Crystal, Space group, System, Theory, "Distance between the slab's top and bottom atomic planes, not counting H [angstrom]", Minimum pair distance r_min (H atoms omitted) [angstrom]
orthorhombic SiSn (1 0 0) surface, Imm2, "slab thickness 8.4 Å, H-passivated", PBEsol, 6.516, 2.343
hexagonal Sn (0001) surface, P63/mmc, "slab thickness 22.6 Å, H-passivated", PBEsol, 19.70, 2.813
orthorhombic SiGe (0 0 1) surface, Pnma, "slab thickness 3.4 Å, H-passivated", PBE, 1.099, 2.367
hexagonal-diamond Ge, P63/mmc, "(11-20) surface, 10.0 Å film, hydrogen-capped", PBEsol, 7.927, 2.436
3C-SiC, F-43m, "(110) surface, 15.4 Å film, hydrogen-capped", PBEsol, 13.87, 1.871
zinc blende SnC (1 1 0) surface, F-43m, "slab thickness 3.6 Å, H-passivated", PBE, 1.809, 2.175
monoclinic Si (0 0 1) surface, C2/m, "slab thickness 14.1 Å, H-passivated", PBEsol, 14.13, 2.315
C, Fd-3m, "(111) surface, 16.5 Å film, hydrogen-capped", PBE, 14.92, 1.538